Simulation summary

| Crystal | System | Theory | Remark | Diffuseness 1 - p of electron scattering (share of drift momentum lost, 0 if specular) | Added resistivity times thickness per surface of a thick film [μΩ cm nm] | Diffuse-scattering cross-section per defect [Å²] | Rise in resistivity times thickness over the clean surface's, scaled to one defect per nm² [μΩ cm nm] |
|---|---|---|---|---|---|---|---|
| hcp Ru(0001) surface with a single Cl adatom per surface supercell | slab cell with in-plane area A = 101 Å^2 | PBEsol + Boltzmann transport | the same calculation in r2SCAN missed its lab check | 0.165 | 1.19 | 13.2 | 0.95 |